Calculated properties

Ag substituting for Zn in ZnO [F-43m] (1 in 16) was studied in r2SCAN+rVV10, where its net spin magnetization integrated over the cell equals 1 μ_B and its largest on-site spin moment equals 0.238 μ_B. Within EV93, Zn-site Ag in monoclinic zinc tungsten oxide (1 out of 4) is found to have a net spin magnetization integrated over the cell of 0.968 μ_B and a largest on-site spin moment of 0.438 μ_B. A neutral In vacancy (next to 4 P) in In4NP3 [Amm2] (32-atom cell) was studied in GGA-PBEsol (remark: doubtful), where its net spin magnetization integrated over the cell equals 0.483 μ_B and its largest on-site spin moment equals 0.057 μ_B. S-site As (site 2 of 2) in ordered Cd$_{0.5}$Zn$_{0.5}$S$_{0.75}$Se$_{0.25}$ [Fmm2] (1 out of 12) was studied in r2SCAN+D3(BJ)-ATM, where its net spin magnetization integrated over the cell equals 1 μ_B and its largest on-site spin moment equals 0.327 μ_B. Cr-site Pt in Al1 Cr1 Ga2 O6 [R3] (1 out of 4) was studied in r2SCAN-L, where its net spin magnetization integrated over the cell equals 10 μ_B and its largest on-site spin moment equals 2.785 μ_B. Within r²SCAN, I-site S (site 4 of 4) in caesium tetraiodoferrate(III) (CsFeI$_4$) [P2$_1$/c] (1 out of 16) (remark: not the ground state) is found to have a net spin magnetization integrated over the cell of 19 μ_B and a largest on-site spin moment of 3.774 μ_B. Within HSE, Ba-site Gd in perovskite barium tin oxide (12.5% Gd doping) (remark: doubtful) is found to have a net spin magnetization integrated over the cell of 7 μ_B and a largest on-site spin moment of 6.858 μ_B. A neutral vacancy on the Ga sublattice in ordered Sc$_{0.4}$Ga$_{0.2}$Al$_{0.4}$N [Imm2] (50-atom simulation cell) was studied in SCAN+rVV10, where its net spin magnetization integrated over the cell equals 2.999 μ_B and its largest on-site spin moment equals 0.561 μ_B. Within GGA-PBEsol, Ni substituting for Li in LiFeSiO4 [Pc] (1 in 4) is found to have a net spin magnetization integrated over the cell of 21 μ_B and a largest on-site spin moment of 3.692 μ_B. La-site Pb in hexagonal lanthanum(III) oxide (1 out of 18) was studied in GGA-PBEsol, where its net spin magnetization integrated over the cell equals 0.999 μ_B and its largest on-site spin moment equals 0.202 μ_B. Within HSE, In-site Si (next to 3 P and 1 Sb) in Al4 In2 P3 Sb3 [P3m1] (1 out of 8) (remark: doubtful) is found to have a net spin magnetization integrated over the cell of 0.016 μ_B and a largest on-site spin moment of 0.004 μ_B. Within r²SCAN, a neutral vacancy on the I sublattice (site 1 of 2) in ordered Ba$_{0.5}$Sr$_{0.5}$TlI$_3$ [R3] (30-atom simulation cell) is found to have a net spin magnetization integrated over the cell of 1 μ_B and a largest on-site spin moment of 0.178 μ_B.